Computed values

At the EAM (force field) level, AgCu [P2_1/m] (-1.5% [001] uniaxial strain) shows an energy relative to the unstrained cell of 0.908 meV/atom and a uniaxial stress, positive in tension of -1.361 GPa.
According to EAM (force field), Ti3Al7 [C2/m] (-1.2% biaxial strain in the (001) plane) has an energy relative to the unstrained cell of 3.541 meV/atom and a mean in-plane stress, positive in tension of -2.903 GPa.
At the PET-OMat-S (machine-learned potential) level, Cs2SiS3 [C2/m] (+1% [100] uniaxial strain) shows an energy relative to the unstrained cell of 0.224 meV/atom and a uniaxial stress, positive in tension of 0.207 GPa.
At the MACE-MPA-0 (machine-learned potential) level, PtNi3Ge4 [Pm] (+1.5% [010] uniaxial strain) shows an energy relative to the unstrained cell of 0.657 meV/atom and a uniaxial stress, positive in tension of 0.990 GPa.
According to r²SCAN+rVV10, W3Se2Te4 [P-6m2] (+2% (0001) biaxial strain, out-of-plane dimension fixed) has an energy relative to the unstrained cell of 10.63 meV/atom and a mean in-plane stress, positive in tension of 3.354 GPa.
According to SevenNet-0 (machine-learned potential), Mo15Co [Pm-3m] (uniaxially strained by +1.5% along [111], zero transverse strain) has an energy relative to the unstrained cell of 2.778 meV/atom and a uniaxial stress, positive in tension of 3.760 GPa.
At the rev-vdW-DF2 level, H6SeSBr2 [R3m] (+1% biaxial strain in the (0001) plane, other dimensions held) shows an energy relative to the unstrained cell of 0.330 meV/atom and a mean in-plane stress, positive in tension of 0.503 GPa.
According to PET-MAD-S 1.6 (machine-learned potential), ordered CuBS1.5Se0.5 [Pc] (uniaxially strained by +3% along [100], zero transverse strain) has an energy relative to the unstrained cell of 7.718 meV/atom and a uniaxial stress, positive in tension of 5.541 GPa.